| formula | system | theory | remark | isotropic principal value of the elastic dipole (positive if it expands the crystal) [eV] |
|---|---|---|---|---|
| Nb | Y_Nb | PBEsol | this method missed its lab check | 9.6 |
| B1 TaC | Li_Ta | PBEsol | not checked against measurements | -4.1 |